DFT results

AuBa<sub>6</sub>O<sub>2</sub> in #15 / r2SCAN+rVV10 / V/N 43.9 Å3/atom
V3FeAs4 in Pm / DFT (r2SCAN) / V/N 15.9 Å3/atom
C<sub>11</sub>H<sub>11</sub>N<sub>9</sub>O<sub>3</sub> in #2 / r2SCAN+rVV10 / V/N 9.1 Å3/atom
Ir<sub>6</sub>Ni<sub>5</sub>Fe in #71 / DFT (r2SCAN) / V/N 12.6 Å3/atom